Calculations on Pd2CuAgBr12 (space group C2/m, no. 12) with DFT-LDA yield a calculated band gap of 0.00 eV. Calculations on the (010) ZrPd2Si2 surface (space group Cmc2_1, no. 36) (16.8 Å film) with HSE06 hybrid DFT yield a calculated band gap of 0.00 eV. With GW (G₀W₀@r2SCAN), we obtain for a 2D sheet of HRhS2 (space group Pmn2_1, no. 31) (2 layers) a calculated band gap of 1.38 eV. Calculations on Zr2N2O (space group C2/m, no. 12) with DFT (PBEsol) yield a calculated band gap of 1.52 eV.